DFT results

At the HSE06+D3(BJ) level, an O vacancy near the interface of a-HfO2 on ML WS2 (3.2 Å into the amorphous HfO2 from interface 1, at a site bonded to 3 Hf) (remark: one site in one model; a lower structure may be missing; this method missed its lab check) shows a vertical level above valence band of monolayer WS2 (charge +1 to +2) of 0.59 eV, a Franck-Condon relaxation energy in charge state +2 after the vertical transition from +1 of 1.10 eV and a ΔQ (+2/+1) of 5.2 amu^½ Å.